Formula & Case & Functional & Remark & Result \\
\hline
α-cristobalite SiO2(101) with a single-silanol surface concentration of 4.9 × 10¹⁴ cm⁻² & reaction O-SiH(NMe2)2* + OH → O-SiH(NMe2)(OH)* + NMe2 (ligand's substitution by a radical; following O-H* + SiH(NMe2)3 → O-SiH(NMe2)2* + HNMe2; the grafted Si is bonded to one O of the surface), 1.63 nm² cell & r2SCAN+rVV10 & - & ΔZPE (separated reactants → transition state) 0.08 eV; zero-point vibrational energy (ZPVE) correction to the energy of reaction, from separated reactants to separated products 0.01 eV \\
a single W adatom on two layers of pseudomorphic Mo on Ru(0001) & - & r2SCAN+rVV10 & not checked against measurements; the search for paths was incomplete; a lower route may have been missed; the adatom is partly embedded, or the surface buckles under it; the added element's arrangement is assumed & activation energy for adatom hopping along the easiest direction 0.493 eV; activation energy for adatom hopping in the second easiest direction 0.505 eV \\